First-principles data

1. ordered InGa0.5Al0.5O3 (P-6m2), indium-site magnesium (Mg_{In}), 25% Mg: WC (remark: doubtful: a missing or small moment may come from starting with too little spin, or none) net spin moment of the cell 0.000 μB, largest spin moment on one atom 0.000 μB
2. ordered Ga0.5Al0.5P (R3m), phosphorus-site tin (Sn_{P}) (next to 3 Al and 1 Ga), under +4.5% of biaxial strain in the (0001) plane ({111} on the underlying cubic axes), 1 in 14: GGA-PBEsol net spin moment of the cell 0.924 μB, largest spin moment on one atom 0.167 μB